- Bi12In19IrO48 (R-3), no spin: r2SCANh computed min. direct gap 2.54 eV, calculated density 8.00 g/cm³
- SrSnAs<sub>2</sub> (#15): HSE06 computed band gap E<sub>g</sub> 1.2 eV
- MgPt<sub>9</sub>Au<sub>4</sub> (#65), no spin: r2SCAN atomic volume 16 Å³ per atom
- Zn4TiW3O12 (Cm): r2SCAN computed band gap E<sub>g</sub> 1.7 eV
- Pd<sub>4</sub>Ga<sub>3</sub>Sn (#4): PBEsol computed band gap E<sub>g</sub> 0.0 eV
- Ti<sub>2</sub>Pd<sub>5</sub> (#15), (310) surface: r2SCAN electron work function 4.1 eV
- Si<sub>16</sub>C<sub>15</sub>O (#6), (001) surface: r2SCAN (remark: may be polar) surface formation energy 2.5 J m-2
- Lu<sub>2</sub>Zn<sub>4</sub>HfO<sub>4</sub>S<sub>5</sub> (#21), (601) surface: r2SCAN ionization energy 5.9 eV